Calculated properties

When C₄GeSi₃ in P3m1 (at 5 GPa) is calculated with PBE, the lattice constant a is 3.106 Å, the lattice constant c is 10.44 Å, the density is 3.903 g/cm³, the mean distance to the nearest neighbour is 1.824 Å, the shortest distance from Si to its first shell of neighbours is 1.867 Å and the longest distance from Si to its first shell of neighbours is 1.909 Å.
We ran PET-MAD-S 1.6+D3(BJ) (machine-learned potential) on HgSe₂Te₂Zn₃ in Pmm2 (+1.5% uniaxial strain along [100], other dimensions held) and found that its lowest optical phonon at the zone centre (negative if imaginary) is 27.15 cm⁻¹.
We ran PBEsol on Ba₃Mn₂N₆Sr₃ in P6̄ (+1.5% biaxial strain in the (0001) plane) and found that its net moment is 0.15 μB/atom.
When Al₂InN₄Sc in Pm is calculated with PBE, the volume is 12.7 Å³/atom.